Formula & Case & Method & Remark & Size of the quadrupole coupling C_Q of ¹⁷O (mean over the 3 sites where it's bonded to 1 In and 2 Zn) [MHz] \\
\hline
amorphous InGaZnO4 & O atom (of those within 4 Å) whose 1s level changes most at an O vacancy (charge +2) & HSE06 on r2SCAN geometries & such values missed their lab check; a learned potential made the glass; some sites include a lasting rearrangement of the glass & 3.99 \\